{"formula": "W/o-Hf0.5Zr0.5O2/W stack in short circuit ((001)-oriented Pca2_1 film, (110)-oriented metal)", "case": "8 cation planes, ordered alloy film, bcc W strained in-plane to the film, monodomain with abrupt interfaces, P from cubic fluorite, top electrode's first atomic layer swapped entirely for Mo, down-polarized (away from the top interface)", "xc": "PBEsol on r2SCAN+rVV10 geometries", "remark": "not checked against measurements", "shift of the top interface's electron barrier from the unmodified interface's [eV]": 0.06}
{"formula": "Mo/o-Hf0.5Zr0.5O2/Mo stack in short circuit ((001)-oriented Pca2_1 film, (110)-oriented metal)", "case": "8 cation planes, ordered alloy film, bcc Mo strained in-plane to the film, monodomain with abrupt interfaces, P from cubic fluorite, top electrode's first atomic layer swapped entirely for Ta, down-polarized (away from the top interface)", "xc": "r2SCAN+rVV10", "remark": "not checked against measurements", "shift of the top interface's electron barrier from the unmodified interface's [eV]": -0.28}
{"formula": "a shorted capacitor of wurtzite Al0.67Sc0.33N (0001) between Mo(110) electrodes", "case": "8 cation planes thick, ordered alloy with zigzag chains of the rarer cation, bcc Mo strained to fit the film, single domain, with Ti in place of the metal of the electrode's first plane at its top interface, polarized toward the top interface", "xc": "r2SCAN+rVV10", "remark": "not checked against measurements; an interface reacted", "shift of the top interface's electron barrier from the unmodified interface's [eV]": -0.57}
{"formula": "polar Pca2_1 Hf0.5Zr0.5O2(001) slab between the Ti faces of two TiN(111) electrodes shorted together", "case": "8 cation planes thick, ordered alloy, rock-salt TiN strained to the film, abrupt single-domain model, polarization relative to cubic fluorite, Ta in place of the metal of the electrode's first plane at the top interface, polarized toward the top interface", "xc": "TASK on r2SCAN+rVV10 geometries", "remark": "not checked against measurements; the reference film became distorted at an interface", "shift of the top interface's electron barrier from the unmodified interface's [eV]": 1.12}